Calculated properties

Compound; System; Theory; Remark; Result
monoclinic zirconia; point defect Ni_Zr, charge +1, spin 1/2, about C1 symmetry, nucleus: O with 1 Ni at 1.85 Å and 2 Zr at 2.10 to 2.17 Å, 2.56 Å from the atom with the most spin; HSE06 hybrid DFT; a lower, rearranged state exists; "isotropic hyperfine interaction with the oxygen-17 nucleus -8.31 MHz; A_dip(¹⁷O) (A∥ = A_iso + 2A_dip) -7.30 MHz; e²qQ/h for ¹⁷O -8.00 MHz; EFG asymmetry parameter η 0.12; spin density integrated over the atom's Voronoi cell 0.037 electrons; s-projected spin magnetization within the atom's PAW sphere 0.001 electrons"
the reaction SiHCl3* → SiCl3* + H* on Co/Si-terminated CoSi(100) precovered with 1.9 (EtCp) per nm²; 1.56 nm² cell; harmonic transition-state theory on optB88-vdW//rev-vdW-DF2; "the same calculation in rev-vdW-DF2 missed its lab check on clean surfaces' barriers; any barrier to entering the layer is left out; may be too fast, as any rise to the separated fragments isn't counted"; log10 of the reactive uptake coefficient at 300 °C, excluding site blocking by the layer -1.8
amorphous Ga-Zn mixed oxide with a molar Ga-to-Zn ratio of 1:2; "Ga atom (bonded to 4 O; 3.24 Å from the defect) at interstitial H (charge -1; as H on metal; nearest metals Ga at 1.6 Å, Zn at 2.9 Å, Zn at 3.1 Å, Ga at 3.2 Å and Zn at 3.4 Å)"; HSE06 on r²SCAN geometries; "such values missed their lab check; a learned potential made the glass; usually not the lowest form at this charge"; ⁷¹Ga quadrupolar coupling constant C_Q -18.6 MHz
an O vacancy near the interface of SiO2 on Si3N4 (model 2); 5.4 Å into the amorphous SiO2 from interface 1, at a site bonded to 2 Si; TASK; "one site in one model; one charge is only metastable; the carrier is trapped on other atoms nearby; its rebonding leaves an atom further out short of a bond; the same calculation in HSE06 missed its lab check"; (+1/0) charge transition level above the VBM of amorphous Si3N4 -1.11 eV